Crystal & Space group & Case & Method & Near-Fermi-level density of states (DOS, window half-width ≈ 0.4 eV) [states/eV per atom] \\
\hline
CoHfSi & Pnma, no. 62 & gold atom occupying a cobalt lattice site ($\mathrm{Au_{Co}}$), site fraction 1/8 & PBEsol & 0.665 \\